{"formula": "Ga-Zn-O in the amorphous phase (Ga:Zn at. ratio 1:5)", "case": "Zn atom (bonded to 5 O; 3.87 Å from the defect) at an O vacancy holding two H (charge 0; as two H on metals; the missing O was bonded to 4 Zn; nearest metals Zn at 1.7 Å, Zn at 1.8 Å, Zn at 2.8 Å, Zn at 2.9 Å and Zn at 3.7 Å)", "xc": "HSE06 on r2SCAN geometries", "remark": "such values missed their lab check; a learned potential made the glass; the sign means little, as η is near 1", "quadrupole coupling C_Q of ⁶⁷Zn [MHz]": -17.3}
{"formula": "amorphous In-Ga-Zn oxide (In:Ga:Zn = 1:1:4)", "case": "Zn atom (with a share of the trapped electrons; neighbours O at 1.92 and 1.99 Å; nearest metal In at 2.63 Å; 1.77 Å from the defect) at an O vacancy holding one H (charge -1; as H on metal; the missing O was bonded to 1 In and 3 Zn; nearest metals Zn at 1.6 Å, Zn at 1.8 Å, In at 2.0 Å, Zn at 2.1 Å and Zn at 3.5 Å)", "xc": "HSE06 on r2SCAN geometries", "remark": "such values missed their lab check; a learned potential made the glass; it may ionize in a larger cell; metals trap two of the electrons, and in HSE06 such forms are almost never as stable as charge +1", "quadrupole coupling C_Q of ⁶⁷Zn [MHz]": 44.8, "field-gradient asymmetry η": 0.45}
{"formula": "low-density amorphous InGaZnO4 (5.53 g/cm³)", "case": "Zn atom (bonded to 4 O; 3.39 Å from the defect) at interstitial H (charge -1; as H on metal; nearest metals Ga at 1.5 Å, Ga at 2.5 Å, Ga at 2.6 Å, Zn at 3.2 Å and Ga at 3.4 Å)", "xc": "HSE06 on r2SCAN geometries", "remark": "such values missed their lab check; a learned potential made the glass; usually not the lowest form at this charge; includes a lasting rearrangement of the glass; the sign means little, as η is near 1", "quadrupole coupling C_Q of ⁶⁷Zn [MHz]": 19.7}
{"formula": "amorphous In-Ga-Zn-O (In:Ga:Zn = 2:1:2)", "case": "Zn atom (bonded to 4 O at 1.92 to 2.05 Å), no defects, quench #1", "xc": "LAK on r2SCAN geometries", "remark": "such values missed their lab check; a learned potential made the glass", "quadrupole coupling C_Q of ⁶⁷Zn [MHz]": 20.0}
{"formula": "In-Zn-O in the amorphous phase (In:Zn at. ratio 1:3)", "case": "Zn atom (bonded to 4 O; 3.62 Å from the defect) at an O vacancy holding one H (charge -1; as H on metal; the missing O was bonded to 3 In and 1 Zn; nearest metals In at 1.7 Å, Zn at 2.0 Å, Zn at 2.2 Å, Zn at 2.7 Å and Zn at 3.0 Å)", "xc": "HSE06 on r2SCAN geometries", "remark": "such values missed their lab check; a learned potential made the glass; it may ionize in a larger cell; metals trap two of the electrons, and in HSE06 such forms are almost never as stable as charge +1", "quadrupole coupling C_Q of ⁶⁷Zn [MHz]": 13.4}
{"formula": "amorphous In-Ga-Zn-O (In:Ga:Zn = 1:2:1)", "case": "Zn atom (bonded to 5 O at 1.88 to 2.32 Å), no defects, quench #2", "xc": "HSE06 on r2SCAN geometries", "remark": "such values missed their lab check; a learned potential made the glass", "quadrupole coupling C_Q of ⁶⁷Zn [MHz]": -24.3}
{"formula": "amorphous In-Ga-Zn-O (In:Ga:Zn = 4:2:3)", "case": "Zn atom (bonded to 3 O at 1.89 to 1.98 Å), no defects, quench #3", "xc": "r2SCAN meta-GGA", "remark": "such values missed their lab check; a learned potential made the glass", "quadrupole coupling C_Q of ⁶⁷Zn [MHz]": 48.0, "field-gradient asymmetry η": 0.35}
{"formula": "amorphous In-Ga-Zn-O (In:Ga:Zn = 1:3:2)", "case": "Zn atom (bonded to 4 O; 2.74 Å from the defect) at interstitial H (charge -1; as a hydroxyl; nearest metals Ga at 2.4 Å, Zn at 2.5 Å, Zn at 2.5 Å, Zn at 2.7 Å and Ga at 2.7 Å)", "xc": "LAK on r2SCAN geometries", "remark": "such values missed their lab check; a learned potential made the glass; metals trap two of the electrons, and in HSE06 such forms are almost never as stable as charge +1; includes a lasting rearrangement of the glass; the sign means little, as η is near 1", "quadrupole coupling C_Q of ⁶⁷Zn [MHz]": 8.4}
{"formula": "amorphous In-Ga-Zn-O (In:Ga:Zn = 3:1:1)", "case": "Zn atom (bonded to 4 O; 2.89 Å from the defect) at an O vacancy (charge +2; the missing O was bonded to 2 In and 1 Zn; nearest metals In at 2.6 Å, In at 2.6 Å, Zn at 2.9 Å, Ga at 3.1 Å and In at 3.5 Å)", "xc": "LAK on r2SCAN geometries", "remark": "such values missed their lab check; a learned potential made the glass; includes a lasting rearrangement of the glass", "quadrupole coupling C_Q of ⁶⁷Zn [MHz]": -19.8}
{"formula": "amorphous In-Ga-Zn oxide (In:Ga:Zn = 3:1:2)", "case": "Zn atom (bonded to 5 O; to 3 O without the defect; 2.31 Å from the defect) at interstitial H (charge +1; as a hydroxyl; nearest metals Zn at 2.3 Å, Zn at 2.3 Å, In at 2.6 Å, In at 2.9 Å and In at 3.0 Å)", "xc": "HSE06 on r2SCAN geometries", "remark": "such values missed their lab check; a learned potential made the glass", "quadrupole coupling C_Q of ⁶⁷Zn [MHz]": 31.3}
{"formula": "amorphous In-Ga-Zn-O (In:Ga:Zn = 1:1:2)", "case": "Zn atom (bonded to 4 O at 1.90 to 2.09 Å), no defects, quench #3", "xc": "LAK on r2SCAN geometries", "remark": "such values missed their lab check; a learned potential made the glass", "quadrupole coupling C_Q of ⁶⁷Zn [MHz]": 28.2}
{"formula": "amorphous In-Ga-Zn-O (In:Ga:Zn = 5:1:6)", "case": "Zn atom (bonded to 4 O; to 5 O without the defect; 2.93 Å from the defect) at an O vacancy (charge 0; the missing O was bonded to 1 In and 3 Zn; nearest metals In at 1.5 Å, Zn at 1.5 Å, Zn at 2.4 Å, Zn at 2.9 Å and In at 3.5 Å)", "xc": "LAK on r2SCAN geometries", "remark": "such values missed their lab check; a learned potential made the glass; it may ionize in a larger cell", "quadrupole coupling C_Q of ⁶⁷Zn [MHz]": -32.3}